First-principles data

Calculations on AlMe2Cl on clean Cu<sub>2</sub>O(111) (coverage 0.81 per nm², reacted: split into AlCH3Cl (on Cu and O) and CH3O (with O from the surface, unbound), 1 Al-C bond opened) with RPBE-D3//r2SCAN+rVV10 (remark: not checked against measurements; counts from the monomer, though the vapour can be largely dimers; the surface is metastable, as it has a lower form; other products may be lower) yield an adsorption energy with surface reaction, referenced to the gas-phase molecule (exothermic negative) of -3.94 eV.
Calculations on N<sub>2</sub>O/Si(100)-(2×1)-Cl (one Cl bonded to each dimer atom) (coverage 0.85 per nm², reacted: split into N2 (unbound) and O (on Si), 1 N-O bond opened) with HSE06-D3//r2SCAN+rVV10 (remark: not checked against measurements; other products may be lower) yield an adsorption energy with surface reaction, referenced to the gas-phase molecule (exothermic negative) of -4.75 eV.
Calculations on SiH<sub>3</sub>(NiPr<sub>2</sub>) adsorbate on a bare β-Ga<sub>2</sub>O<sub>3</sub>(010) slab (coverage 0.73 per nm², reacted: split into SiC6H16N (on Ga and O) and H (on Ga), 1 Si-H bond opened) with r2SCAN+rVV10 (remark: not checked against measurements; the surface is metastable, as it has a lower form; other products may be lower) yield an adsorption energy with surface reaction, referenced to the gas-phase molecule (exothermic negative) of -3.62 eV.
Calculations on AlMe2Cl adsorbed on InP(100)-(2×2), ending in P dimers with one H each (coverage 0.72 per nm², reacted: split into AlCH3Cl (on P) and CH3 (on P), 1 Al-C bond opened) with RPBE-D3//r2SCAN+rVV10 (remark: not checked against measurements; counts from the monomer, though the vapour can be largely dimers; other products may be lower) yield an adsorption energy with surface reaction, referenced to the gas-phase molecule (exothermic negative) of -1.93 eV.
Calculations on NH adsorbate on non-crystalline SiO<sub>2</sub> with an areal density of 4.1 OH groups per nm² (coverage 0.69 per nm², reacted: NH2 (with H from the surface, on O)) with r2SCAN+rVV10 (remark: this method missed its lab check; one small patch, and a learned potential made the glass; the surface is metastable, as it has a lower form; other products may be lower) yield an adsorption energy with surface reaction, referenced to the gas-phase molecule (exothermic negative) of -1.95 eV.
Calculations on BuPO3H2 adsorbed on hydroxylated monoclinic HfO2(-111), with 2.3 terminal OH and 2.3 bridging OH per nm² (coverage 0.76 per nm², reacted: split into C4H10PO3 (on Hf) and H (on O), 1 O-H bond opened) with rev-vdW-DF2//r2SCAN+rVV10 (remark: not checked against measurements; other products may be lower) yield an adsorption energy with surface reaction, referenced to the gas-phase molecule (exothermic negative) of -3.17 eV.
With vdW-DF2, we obtain for SiCl<sub>4</sub> adsorbate on the clean (111) surface of nickel (coverage 1.20 per nm², reacted: split into SiCl2 (on Ni) and 2 × Cl (on Ni), 2 Si-Cl bonds opened) (remark: the same calculation in r2SCAN+rVV10 missed its lab check; other products may be lower) an adsorption energy with surface reaction, referenced to the gas-phase molecule (exothermic negative) of -1.48 eV.
Calculations on hexafluoroacetylacetone (enol) adsorbed on hydroxylated wurtzite ZnO(10-10), with 3.0 terminal OH, 3.0 bridging OH and 3.0 H2O per nm² (coverage 0.75 per nm², reacted: split into C5HO2F6 (on Zn) and H (on O), 1 O-H bond opened) with ωB97M-V//r2SCAN+rVV10 (remark: not checked against measurements; other products may be lower) yield an adsorption energy with surface reaction, referenced to the gas-phase molecule (exothermic negative) of -1.36 eV.
With HSE06-D3//r2SCAN+rVV10, we obtain for Si<sub>2</sub>Cl<sub>6</sub>/a-InGaZnO<sub>4</sub>, clean amorphous surface (coverage 0.86 per nm², reacted: split into Si2Cl5 (on O and Zn) and Cl (on Ga), 1 Si-Cl bond opened) (remark: not checked against measurements; one small patch, and a learned potential made the glass; other products may be lower) an adsorption energy with surface reaction, referenced to the gas-phase molecule (exothermic negative) of -3.58 eV.
Calculations on HfCp(NMe2)3 adsorbed on bare Ti(0001) (coverage 0.84 per nm², reacted: split into HfC11H21N3 (on Ti) and 2 × H (on Ti), 2 C-H bonds opened) with vdW-DF2 (remark: the same calculation in r2SCAN+rVV10 missed its lab check; other products may be lower) yield an adsorption energy with surface reaction, referenced to the gas-phase molecule (exothermic negative) of -3.92 eV.
With r2SCAN+rVV10, we obtain for SiH(NMe2)3 adsorbed on bare W(110) (coverage 0.88 per nm², reacted: split into SiC6H18N3 (on W) and H (on W), 1 C-H bond opened) (remark: this method missed its lab check; other products may be lower) an adsorption energy with surface reaction, referenced to the gas-phase molecule (exothermic negative) of -4.13 eV.
With ωB97M-V//r2SCAN+rVV10, we obtain for the N<sub>2</sub>O/Ge(100) adsorption system, bare p(2×2) substrate with buckled dimers (coverage 0.78 per nm², reacted: split into N2 (unbound) and O (on Ge), 1 N-O bond opened) (remark: the same calculation in r2SCAN+rVV10 missed its lab check; other products may be lower) an adsorption energy with surface reaction, referenced to the gas-phase molecule (exothermic negative) of -3.72 eV.